{"compound": "GeSi4C", "space_group": "Cm", "method": "r²SCAN+SOC", "average volume per atom [Å³/atom]": 17}
{"compound": "Sr2CaAl", "space_group": "P4/mmm", "method": "MACE-MPA-0 (machine-learned potential)", "remark": "without LO-TO splitting", "top zone-centre optical mode [1/cm]": 172}
{"compound": "Zr3Rh6Fe2Co", "space_group": "C2/m", "method": "GGA-PBEsol", "remark": "not the ground state", "density of electronic states g(E) within roughly 0.4 eV on either side of the Fermi level [states/eV per atom]": 1.089, "degree of spin polarisation around E_F [%]": -12.65, "Voigt–Reuss–Hill shear modulus [GPa]": 87.35, "Young's modulus E in the Hill approximation [GPa]": 225.7, "maximum local spin moment [Bohr magnetons]": 2.549, "ν_H": 0.292}
{"compound": "MoRuRhPt", "space_group": "Pmmm", "method": "HSE", "density of electronic states g(E) within roughly 0.2 eV on either side of the Fermi level [states/eV per atom]": 0.648, "⟨v_F⟩ [10⁵ m/s]": 5.091}
{"compound": "Cs2Ga2Br3Cl3", "space_group": "P1", "method": "GGA-PBEsol", "Voigt–Reuss–Hill shear modulus [GPa]": 2.80, "Young's modulus E in the Hill approximation [GPa]": 7.50, "frequency of the highest optical mode at Γ in the computed cell [1/cm]": 344.3, "ν_H": 0.341, "longitudinal wave speed c_L in a polycrystal [km s⁻¹]": 1.842, "v_t (polycrystal) [km s⁻¹]": 0.904}
{"compound": "NiCuZnAl", "space_group": "F-43m", "method": "GGA-PBEsol", "density of electronic states g(E) within roughly 0.2 eV on either side of the Fermi level [states/eV per atom]": 0.329, "⟨v_F⟩ [10⁵ m/s]": 9.248, "Voigt–Reuss–Hill shear modulus [GPa]": 52.04, "Young's modulus E in the Hill approximation [GPa]": 140.3, "C11 [GPa]": 173.3, "C12 [GPa]": 144.2}
{"compound": "SrPt2B2N", "space_group": "I4/mmm", "system": "under 5 GPa", "method": "HSE", "remark": "without LO-TO splitting", "top zone-centre optical mode [1/cm]": 1309}
{"compound": "Ti2Zn", "space_group": "P-62m", "method": "HSE", "remark": "doubtful: it relaxed to a cell whose proportions differ from the given one's by over 8%", "C33 [GPa]": 208.4, "C44 [GPa]": 70.09, "ν_H": 0.267, "longitudinal wave speed c_L in a polycrystal [km s⁻¹]": 6.031, "v_t (polycrystal) [km s⁻¹]": 3.400, "Debye temperature Θ_D from the average sound velocity [K]": 442.4}
{"compound": "Ta4Pt", "space_group": "Fmmm", "method": "HSE", "formation energy [eV per atom]": -0.3}
{"compound": "BaSn2F6", "space_group": "Immm", "method": "r²SCAN+rVV10", "average volume per atom [Å³/atom]": 17}
{"compound": "Sc4Sb3Se", "space_group": "Pm-3m", "method": "LDA", "ν_H": 0.263, "longitudinal wave speed c_L in a polycrystal [km s⁻¹]": 4.987, "v_t (polycrystal) [km s⁻¹]": 2.829, "Debye temperature Θ_D from the average sound velocity [K]": 331.5}
{"compound": "In2S2Se", "space_group": "R-3m", "method": "r²SCAN+rVV10+SOC", "theoretical direct band gap [eV]": 1.020}
{"compound": "MoCu4Al3", "space_group": "P4/mmm", "system": "at the lattice parameters of MoRu4Al3", "method": "r²SCAN", "remark": "without LO-TO splitting", "top zone-centre optical mode [1/cm]": 314}
{"compound": "Ti6AgAl", "space_group": "P-6m2", "method": "GGA-PBEsol", "C44 [GPa]": 44.33, "ν_H": 0.331, "longitudinal wave speed c_L in a polycrystal [km s⁻¹]": 5.895, "v_t (polycrystal) [km s⁻¹]": 2.965, "Debye temperature Θ_D from the average sound velocity [K]": 390.1}
{"compound": "InGa6P5As2", "space_group": "R3m", "system": "-2.25% [11-20] uniaxial strain, lateral dimensions fixed", "method": "r²SCAN", "E_strain [meV/atom]": 5.432, "uniaxial stress (+ tensile, − compressive) [GPa]": -3.640}
{"compound": "LaIrAs", "space_group": "I4_1md", "system": "(100) in-plane biaxial strain of -2%", "lab value": "unstrained LaIrAs (I41md): band gap = 0 eV (a metal, no gap)", "method": "HSE", "theoretical band gap [eV]": 0.0}
{"compound": "In2GaAlSe4", "space_group": "C2", "method": "GGA-PBEsol", "v_t (polycrystal) [km s⁻¹]": 1.190, "Debye temperature Θ_D from the average sound velocity [K]": 133.4}
{"compound": "InAl2P2Bi", "space_group": "Cm", "method": "LDA", "formation energy [eV per atom]": -0.3}
{"compound": "Sc3SiC", "space_group": "Pm-3m", "method": "BEEF-vdW", "theoretical band gap [eV]": 0.0}
{"compound": "ZrCo2P2", "space_group": "P-3m1", "system": "+1% uniaxial strain parallel to [11-20]", "method": "GGA-PBEsol", "remark": "without LO-TO splitting", "top zone-centre optical mode [1/cm]": 415}
{"compound": "CdI2-type HfS2", "lab value": "band gap = 1.9 eV", "method": "LDA", "theoretical band gap [eV]": 0.6}
{"compound": "SrCr2F6", "space_group": "P-31m", "method": "r²SCAN", "density [g/cc]": 3.784, "average nearest-neighbor distance [Å]": 2.131, "a-axis length [Å]": 5.614, "lattice parameter c [Å]": 4.914, "mean distance d_avg of the 6 nearest atoms from the Cr site [Å]": 2.091}
{"compound": "Er2PdAg", "space_group": "P4/mmm", "method": "HSE", "theoretical band gap [eV]": 0.0}
{"compound": "KNaAg2C4N4", "space_group": "P2/m", "system": "at 2 GPa", "method": "PET-OMat-S (machine-learned potential)", "remark": "without LO-TO splitting", "top zone-centre optical mode [1/cm]": 2187}